DFT results

According to LAK, interstitial H in a stack of amorphous HfO2 between TiN(001) electrodes with 5.2 extra O per nm² (9.9 Å from the electrode's outermost atomic layer at interface 1, in the amorphous HfO2, 8.6×10¹³ cm⁻²) (remark: one site in one model; includes a wider rearrangement of the stack; only one void was searched; not checked against measurements) has an E^f at EF of the metal electrode, vs. H2 molecules of -0.42 eV.